{"compound": "Ti-site W at the (113) twin boundary in the C54 phase of TiSi2", "system": "substituting on the most compressed Ti site, one solute atom per 0.72 nm², with a the shortest axis and c the longest", "method": "r2SCAN", "remark": "not checked against measurements", "E_seg relative to a substitutional site in bulk TiSi2 (negative if bound) [eV]": 0.29}